Calculations on a 2D slab of Zn3SiGe2S9 with PET-OMAD-S (machine-learned potential) (remark: doubtful: the cell and its end members may not have kept one structure) yield an E_mix (reference: ZnSiS3 and ZnGeS3 sheets of the same type) of -7.005 meV per atom.